Calculated properties

Within r2SCAN+D3(BJ), ordered Rb0.5Na0.5Br (P4/mmm, No. 123) (remark: doubtful: it includes the strain energy of another functional's geometry) is found to have an energy of mixing from NaBr and RbBr in the Fm-3m structure of 97.69 meV/atom.